Task: estimate the GGA-PBEsol result for a sheet of Ga2STe2 (on the lattice of Sb2STe2) (remark: doubtful).
Answer: E_vac − E_F 6.06 eV

Task: estimate the LDA result for a sheet of ordered TaWS2Te1.5Se0.5 (remark: doubtful).
Answer: E_vac − E_F 5.77 eV

Q: What does r²SCAN give for a sheet of C (-2.4% biaxial strain in its plane) (remark: doubtful)?
A: The E_vac − E_F is 4.05 eV.

Q: What does LDA give for a sheet of tantalum(IV) sulfide (TaS2)?
A: The E_vac − E_F is 6.16 eV.

Q: What does LDA give for a sheet of ferrous sulfide (FeS)?
A: The E_vac − E_F is 5.05 eV.

Q: What does GGA-PBE give for a sheet of PbGeS2Se2 (+2.4% biaxial strain in its plane)?
A: The E_vac − E_F is 6.06 eV.

Q: What does GGA-PBEsol give for a sheet of WMo2ReSe8?
A: The E_vac − E_F is 4.07 eV.

Task: estimate the LDA result for a sheet of HfSnSe4 (on the lattice of HfSnS4) (remark: doubtful).
Answer: E_vac − E_F 5.81 eV

Task: estimate the AM05 result for a sheet of NbSSe (remark: doubtful).
Answer: E_vac − E_F 5.66 eV

Q: What does GGA-PBE give for a sheet of Nb2CO2 (+1% biaxial strain in its plane)?
A: The E_vac − E_F is 5.70 eV.

Q: What does GGA-PBE give for a sheet of ordered VSe1.5Te0.5 (-1.2% biaxial strain in its plane) (remark: doubtful)?
A: The E_vac − E_F is 4.92 eV.

Task: estimate the r2SCAN+rVV10 result for a sheet of niobium diselenide (NbSe2).
Answer: E_vac − E_F 5.73 eV

Task: estimate the LDA result for a sheet of cadmium(II) oxide (CdO) (+2.4% biaxial strain in its plane).
Answer: E_vac − E_F 4.79 eV

Task: estimate the LDA result for a sheet of ordered Zr0.5Ti0.5Se2.
Answer: E_vac − E_F 5.55 eV

Task: estimate the WC result for a sheet of NbWSe4.
Answer: E_vac − E_F 5.38 eV

Q: What does GGA-PBE give for a sheet of vanadium(III) chloride (VCl3) (+4.5% biaxial strain in its plane)?
A: The E_vac − E_F is 5.76 eV.